{"compound": "PbCdSe2", "space_group": "R3m", "method": "SevenNet-l3i5 (machine-learned potential)", "elastic tensor component C11 [GPa]": 43.17, "elastic tensor component C12 [GPa]": 26.54, "elastic tensor component C13 [GPa]": 28.94, "elastic tensor component C33 [GPa]": 62.39, "elastic tensor component C44 [GPa]": -0.41}